Simulation summary

crystal, case, functional, remark, ⁷¹Ga quadrupolar coupling constant C_Q [MHz]
amorphous In-Ga-O with In:Ga = 1:2, "Ga atom (bonded to 4 O; 3.74 Å from the defect) at interstitial H (charge +1; as a hydroxyl; nearest metals Ga at 2.5 Å, In at 2.9 Å, In at 2.9 Å, Ga at 3.0 Å and Ga at 3.2 Å)", LAK on r²SCAN geometries, such values missed their lab check; a learned potential made the glass; the structure isn't a minimum in HSE06, -12.5